formula  system  functional  WBI(Ir–NH3)  lowest Ir–O(H2O) WBI  highest Wiberg bond index (WBI) between Ir and a coordinated water molecule
Ir(NH3)2(H2O)4³⁺ (aq)  octahedral, singlet  ωB97M-V/SMD//B3LYP-D4 with no outer waters  0.54  0.31  0.38